AgBiF4 (No. 109), lead-on-bismuth substitution (Pb_Bi), on 1 of 4 sublattice sites by r²SCAN+rVV10 -> substitution energy 0.93 eV
LaCu2InO4 (No. 164), (11-20)-oriented surface, film thickness 3.6 Å by PBEsol -> surface energy per unit area 0.51 J/m²
RuNiCu2 (R3m), (11-20) surface, 6.4 Å film by HSE03 -> calculated band-gap energy 0.00 eV
Pt3Pd2, (110) film, about 8 Å thick ({100} on the underlying cubic axes), with Ni for the outermost Pd by HSE06 -> density of states within about 0.2 eV of the Fermi energy 0.461 states/eV per atom, spin polarisation in the vicinity of the Fermi level -27.14 %, highest spin moment of any atom 1.571 μ_B
ordered AlP0.5As0.5 (No. 11) by HSE06 -> unit cell dimension a 6.830 Å, lattice parameter b 3.940 Å, cell parameter along the c axis 7.045 Å, density ρ 2.959 g/cm³, mean nearest-neighbour (NN) spacing 2.364 Å, average distance from Al to its 4 nearest neighbors 2.477 Å
ZrTiTa2Si8 (No. 38), neutral tantalum monovacancy (V_Ta), calculated in a cell of 36 atoms by r²SCAN+SOC -> density of states within about 0.4 eV of the Fermi energy 0.296 states/eV per atom
RbTlCdSe2 (No. 12) by PBEsol -> shortest nearest-neighbor distance 2.655 Å
Ba2AuTe2F2 (P-4m2), Sb substituting for Te, 1 in 8 by r²SCAN -> substitution energy 0.99 eV